DFT results

transition-state theory on optB88-vdW//r2SCAN+rVV10 gives the reaction Ru(tmm)(CO)3 → Ru(tmm)(CO)2* + CO (Ru(tmm)(CO)3 = tricarbonyl(trimethylenemethane)ruthenium) at a full inhibitor layer of trimethoxy(propyl)silane (bound by Si(nPr)(OMe)3 + H* → SiC5H13O2* + CH4O; 1.6 per nm²) on amorphous Ta2O5 with 4.7 OH per 100 Å² of surface (1.27 nm² supercell, gas pressure 10 Pa) (remark: not checked against measurements; an unconfirmed saddle; one patch of a glass that a learned potential made; the slab has a lower form; with estimated vibrations) a Arrhenius activation energy of the reaction from the adsorbed state (250 °C) of 1.59 eV, a log10 of the rate constant of the reaction from the adsorbed state in s⁻¹ (250 °C) of -2.5, a log10 of the reverse rate constant in s⁻¹ (250 °C) of 8.2 and a log10 of the reaction probability per collision (250 °C) of -12.6.
DFT (r2SCAN) predicts that Cu at the Σ9 (221)[1-10] symmetric tilt grain boundary in fcc Ir (substituting for Ir 3.7 Å from the boundary plane, one solute atom per 0.89 nm²) (remark: this method missed its lab check) has a segregation energy from a substitutional site in bulk Ir (negative if bound) of -0.13 eV.
rev-vdW-DF2 gives the dissociation of adsorbed Al(CH3)3 into adsorbed Al(CH3)2 and CH3 on Cu-precovered, Al-terminated θ-CuAl2(001) (21.9 Cu/nm²) (slab cell with a surface area of 1.46 nm²) (remark: this method missed its lab check on clean surfaces' barriers; the surface itself rearranges; the layer rearranges into a lower form than its reference; an adsorbed state may be short-lived; the layer has a lower arrangement that the search missed; the barrier may be too high, as the path starts above the reactants' lowest state; counts from the reactant's rearranged layer; the top may be too high, as its layer is in a higher form than the reactant's; the layer is metastable; the products may have a lower form, or attract) a reverse activation barrier from the separately adsorbed products of 0.06 eV.
DFT (r2SCAN) gives W_Ti in Ti-Al compound TiAl3 (I4/mmm) (remark: not checked against measurements) a solution energy (against bulk W and bulk Ti) of 0.70 eV.